Simulation summary

## acetylacetone (enol) adsorbed on bare monoclinic HfO2(-111), coverage 0.76 per nm², intact
RPA@PBEsol//r²SCAN+rVV10 results
remark: not checked against measurements; at best metastable, as a reacted form is lower in r2SCAN+rVV10
adsorption energy, defined as E(adsorbate/surface) − E(surface) − E(free adsorbate): -2.04 eV